Formula	Symmetry	Case	Functional	Result
SnAlCuO4	Imma, No. 74	-	GGA-PBEsol	formation enthalpy -1.73 eV atom⁻¹
KMnS2	C2/c	(001) surface, 12.2 Å film	RPBE+U	theoretical energy gap 0.00 eV